Computed values

Within r²SCAN+rVV10, tetragonal Ti2Bi (I4/mmm) is found to have a largest atomic moment of 0.96 μB, a magnetisation of 0.17 T and a size of the spin polarisation at Fermi level of 38 %. Within r2SCAN meta-GGA, B-gadolinium oxide is found to have a largest atomic moment of 6.85 μB, a magnetisation of 0.00 T and a lead of parallel spins over the best other order of -5 meV per magnetic atom.